Calculated properties

CsCl-type MgPd (space group No. 221), (110) surface, 11.3 Å film by DFT-PBEsol -> density of states within about 0.2 eV of the Fermi level 0.387 states/eV per atom